First-principles data

HSE06+D3 run on TiBr2I2 (Cmmm) finished: longest Ti–X distance (X = first-shell neighbor) = 2.395 Å
GGA-PBEsol run on tetragonal molybdenum(IV) oxide (remark: doubtful: the cell is unstable against strain in DFT) finished: C11 = 285.5 GPa, C12 = 227.8 GPa, C13 = 247.9 GPa, C33 = -486.8 GPa, C44 = 99.01 GPa
GGA-PBEsol run on Sn2Hg2SeTe3 (C2/m) finished: average volume per atom = 27.7 Å^3/atom
GGA-PBEsol run on rock-salt scandium monobismuthide finished: DOS within ~0.4 eV of E_F = 0.228 states/eV per atom